{"compound": "P vacancy near the HfO2/InP(001) (In-terminated) interface", "system": "2.0 Å into the InP from interface 2, the lower cation-terminated (001) face of InP against HfO2, at a site bonded to 4 In", "method": "TASK", "remark": "one site in one model; one charge is only metastable; the same calculation in HSE06 missed its lab check", "Et − Ev (+2/+1), InP [eV]": -0.06}
{"compound": "hydrogenated a-Si containing 10 atomic percent hydrogen (represented by H12Si108)", "system": "reaction Si-H + CH3OH → Si-OCH3 + H2 of one molecule with one Si-H bond, at one 1.5 Å bond picked for a low transition state, with the attacked Si bonded to H at 1.50, Si at 2.35, Si at 2.45 and Si at 2.49 Å, and the leaving H to 1 Si, at the transition state", "method": "r2SCAN+rVV10", "remark": "a learned potential made the glass; other bonds change too", "imaginary frequency ν‡ with the rest of the glass network frozen [1/cm]": 111, "d(Si–H) between the attacked and leaving atoms [angstrom]": 2.29, "Si–O distance (attacked atom to the molecule's O) [angstrom]": 1.89, "d(O_molecule–H_transferred) [angstrom]": 1.03, "r(H···H) between the transferring and leaving atoms [angstrom]": 1.30}